First-principles data

| crystal | space group | system | theory | remark | result |
|---|---|---|---|---|---|
| Mg3IrO6 | #148 | (0001)-plane biaxial strain: +2% | OFR2 | - | reflectance at 589 nm 32.38 %; refractive index at 589 nm 1.385; extinction coefficient at 589 nm 1.583; refractive index at 193 nm 1.820; extinction coefficient at 193 nm 1.334 |
| Hf7Si | #139 | - | DFT (PBEsol) | - | reflectance at 589 nm 57.67 %; refractive index at 589 nm 2.905; refractive index at 193 nm 1.194; extinction coefficient at 193 nm 2.405 |
| Sc5IrIn4 | #123 | (001)-plane biaxial strain: +0.5% | DFT (PBEsol) | - | reflectance at 589 nm 54.06 %; refractive index at 589 nm 3.149; extinction coefficient at 589 nm 3.194; refractive index at 193 nm 0.779; extinction coefficient at 193 nm 2.295 |
| Hf4ZrRh | P4/mmm | -0.5% uniaxial strain along [001] | DFT (r2SCAN) | - | reflectance at 589 nm 50.23 %; refractive index at 589 nm 3.050; extinction coefficient at 589 nm 2.847; refractive index at 193 nm 1.483; extinction coefficient at 193 nm 2.162 |
| CdHg3Zn3Te7 | #160 | - | DFT (PBEsol) | - | reflectance at 589 nm 37.70 %; refractive index at 589 nm 3.630; extinction coefficient at 589 nm 1.368; refractive index at 193 nm 1.206; extinction coefficient at 193 nm 2.300 |
| Ir4CoAl5 | P4/mmm | +2.4% biaxial strain in the (001) plane | DFT (r2SCAN) | - | reflectance at 589 nm 49.30 %; refractive index at 589 nm 2.794; extinction coefficient at 589 nm 2.766; refractive index at 193 nm 2.474; extinction coefficient at 193 nm 1.360 |
| TaCu5 | #189 | - | DFT (PBEsol) | - | reflectance at 589 nm 53.69 %; refractive index at 589 nm 3.491; extinction coefficient at 589 nm 3.160; extinction coefficient at 193 nm 1.742 |
| Zr2Co2Li | #71 | ε = -3% along [010], all other strain components zero | DFT (r2SCAN) | - | reflectance at 589 nm 56.13 %; refractive index at 589 nm 3.369; extinction coefficient at 589 nm 3.410; refractive index at 193 nm 0.896; extinction coefficient at 193 nm 2.369 |
| Cu2SiSe3 | Cm | Imm2 order | DFT (PBEsol) | - | reflectance at 589 nm 33.18 %; refractive index at 589 nm 3.455; extinction coefficient at 589 nm 0.915; refractive index at 193 nm 2.230; extinction coefficient at 193 nm 2.013 |
| Nb6Cr2Sn | #44 | - | rMS-RPBEl | - | reflectance at 589 nm 60.83 %; refractive index at 589 nm 3.614; extinction coefficient at 589 nm 3.952; refractive index at 193 nm 1.078; extinction coefficient at 193 nm 2.818 |
| BaRhRuSn2 | P4/nmm | - | SCAN | - | reflectance at 589 nm 57.37 %; extinction coefficient at 589 nm 3.226; refractive index at 193 nm 1.815; extinction coefficient at 193 nm 1.621 |
| Ge5S2SeTe2 | I4mm | - | GW (G₀W₀@r2SCAN) | - | reflectance at 589 nm 61.71 %; refractive index at 589 nm 4.218; extinction coefficient at 589 nm 4.104; refractive index at 193 nm 1.134; extinction coefficient at 193 nm 2.135 |
| ZrPt6Cu | #123 | - | DFT (LDA) | - | reflectance at 589 nm 63.13 %; refractive index at 589 nm 4.599; extinction coefficient at 589 nm 4.306; refractive index at 193 nm 1.395; extinction coefficient at 193 nm 1.856 |
| WNi3 | P63/mmc | - | DFT (r2SCAN) | - | reflectance at 589 nm 64.35 %; extinction coefficient at 589 nm 4.463; refractive index at 193 nm 1.136; extinction coefficient at 193 nm 2.269 |
| HfZrMo4O16 | #5 | (001)-plane biaxial strain: +1% | DFT (r2SCAN) | doubtful: two programs disagree under PBEsol | reflectance at 589 nm 17.11 %; extinction coefficient at 193 nm 1.171 |
| NbAg3 | #129 | uniaxial strain ∥ [001]: -0.5% | DFT (PBEsol) | - | reflectance at 589 nm 66.78 %; refractive index at 589 nm 2.163; extinction coefficient at 589 nm 4.005; refractive index at 193 nm 0.966; extinction coefficient at 193 nm 1.777 |
| CuHg2AlTe4 | #31 | - | PBEsol0 | - | reflectance at 589 nm 30.29 %; refractive index at 589 nm 3.431; extinction coefficient at 589 nm 0.230; refractive index at 193 nm 2.252; extinction coefficient at 193 nm 2.093 |
| Au4InGaAl2S8 | Amm2 | - | DFT (PBEsol) | - | reflectance at 589 nm 27.02 %; refractive index at 589 nm 3.075; extinction coefficient at 589 nm 0.498; refractive index at 193 nm 2.204; extinction coefficient at 193 nm 1.761 |
| YAu2InAl | #129 | - | DFT (r2SCAN) | - | reflectance at 589 nm 51.96 %; refractive index at 589 nm 2.453; extinction coefficient at 589 nm 2.916; refractive index at 193 nm 1.050; extinction coefficient at 193 nm 1.905 |
| V4Mo3Rh | #123 | - | SCAN+rVV10 | - | reflectance at 589 nm 63.62 %; refractive index at 589 nm 3.272; extinction coefficient at 589 nm 4.211; refractive index at 193 nm 0.843; extinction coefficient at 193 nm 2.878 |
| InSbSeTe2 | #160 | under 8 GPa | rev-vdW-DF2 | - | reflectance at 589 nm 65.83 %; refractive index at 589 nm 4.452; extinction coefficient at 589 nm 4.732; refractive index at 193 nm 1.370; extinction coefficient at 193 nm 1.885 |
| PdNi2Si2 | I4/mmm | - | DFT (r2SCAN) | - | reflectance at 589 nm 59.32 %; refractive index at 589 nm 2.892; extinction coefficient at 589 nm 3.645; refractive index at 193 nm 1.681; extinction coefficient at 193 nm 1.979 |
| Ta7Ni | #139 | - | DFT (PBEsol) | - | reflectance at 589 nm 65.88 %; refractive index at 193 nm 1.434; extinction coefficient at 193 nm 3.037 |
| TaMo2O8 | P-3m1 | - | rev-vdW-DF2 | - | reflectance at 589 nm 7.479 %; refractive index at 589 nm 1.749; extinction coefficient at 589 nm 0.070; refractive index at 193 nm 1.635; extinction coefficient at 193 nm 1.171 |